{"compound": "clean (110) facet of Mo", "system": "Mo(CO)6 adsorbed on a full inhibitor layer of butyl(dimethylamino)dimethylsilane (bound by SiMe2(nBu)(NMe2) → SiC8H20N* + ½ H2; 2.0 per nm²), in-plane cell area 1.54 nm²", "method": "r2SCAN+rVV10", "shortest distance from the molecule's O to an inhibitor's H [Å]": 2.32, "height of the precursor's Mo above the undisturbed layer's top heavy atom [Å]": 0.5, "net Bader charge of the adsorbed molecule [e]": -0.10}